Computed values

Al2Ga3InN6 [Cm, no. 8], +1% biaxial strain parallel to (001) / DFT (PBE) / mh* (harmonic average over directions): 0.580 m_0 / energy relative to the unstrained structure: 2.237 meV atom⁻¹ / mean in-plane stress σ∥ (positive = tensile): 3.049 GPa
Mo3WS8 [P-6m2] / r2SCAN+rVV10 / mh* (harmonic average over directions): 0.668 m_0
ordered Cd0.5Zn0.5Te [P-4m2, no. 115], +0.8% uniaxial deformation along [001] / DFT (PBEsol) / mh* (harmonic average over directions): 0.159 m_0 / energy relative to the unstrained structure: 0.198 meV atom⁻¹ / uniaxial normal stress (compression negative): 0.269 GPa
Sn2Hf4SiGeO16 [Pmmm, no. 47], -0.5% uniaxial deformation along [010] / DFT (PBE) / mh* (harmonic average over directions): 1.747 m_0 / energy relative to the unstrained structure: 0.333 meV atom⁻¹ / uniaxial normal stress (compression negative): -1.591 GPa
barium manganite (BaMnO3) [R3m, no. 160], +1.5% biaxial strain parallel to (0001) / optB88-vdW (remark: doubtful) / mh* (harmonic average over directions): 3.431 m_0
Bi3InS3Se3 [R3m], -1% biaxial strain in the (001) plane / PBE+D3(BJ) / mh* (harmonic average over directions): 0.558 m_0 / energy relative to the unstrained structure: 1.610 meV atom⁻¹ / mean in-plane stress σ∥ (positive = tensile): -0.966 GPa
ordered GaP0.25As0.75 [Amm2, no. 38], -3% biaxial strain parallel to (001) / PBEsol+SOC / mh* (harmonic average over directions): 0.112 m_0
WMoS4 [Pm], +1.5% biaxial strain in the (001) plane / PBE+D3(BJ) / mh* (harmonic average over directions): 0.611 m_0 / energy relative to the unstrained structure: 6.611 meV atom⁻¹ / mean in-plane stress σ∥ (positive = tensile): 4.155 GPa
CaSi6N8 [Imm2, no. 44] / DFT (PBEsol) / mh* (harmonic average over directions): 1.510 m_0
Zn2SnO4 [Pbam], +1% biaxial strain in the (001) plane, other dimensions held / r2SCAN meta-GGA (remark: doubtful) / mh* (harmonic average over directions): 2.382 m_0
TaAu3Se3S [R3m, no. 160] / revPBE / mh* (harmonic average over directions): 0.481 m_0
ordered WSe1.5S0.5, free-standing 2D crystal, under an in-plane biaxial strain of +0.5% / DFT (PBE) / mh* (harmonic average over directions): 0.434 m_0 / energy relative to the unstrained structure: 0.667 meV atom⁻¹ / average in-plane stress (tensile positive): 0.740 N/m